Measurements on Cu2GeTe3 (phase not stated) find a formation enthalpy of -92 kJ/mol (298 K, EMF). At the GAM level, Cu₂GeTe₃ (copper germanium telluride) (#9) (remark: doubtful: it includes the strain energy of another functional's geometry) shows a formation energy of 0.02 eV/atom. At the DFT-LDA level, ordered InTe₀.₅Se₀.₂₅S₀.₂₅ (#160) shows a formation energy of -0.41 eV/atom. At the MACE-MPA-0 (machine-learned potential) level, Sn3Cd3S2Te4 (Pm) shows a formation energy of -0.36 eV/atom. At the MACE-MPA-0 (machine-learned potential) level, S₃SnZn (#148) shows a formation energy of -0.45 eV/atom. At the rev-vdW-DF2 level, AlRh₄Sc₂Zn (#166) (remark: doubtful: it includes the strain energy of another functional's geometry) shows a formation energy of -0.94 eV/atom. Experiment gives LaBi (NaCl type, Fm-3m) a formation enthalpy of -53 kcal/mol. At the HSE06 hybrid DFT level, CsCl-type lanthanum bismuthide (remark: doubtful: it includes the strain energy of another functional's geometry) shows a formation energy of -1.01 eV/atom. According to r²SCAN+D3(BJ), PSeYZn (#166) has a formation energy of -1.28 eV/atom. At the r2SCAN meta-GGA level, Bi₂GaSn (#225) shows a formation energy of 0.26 eV/atom.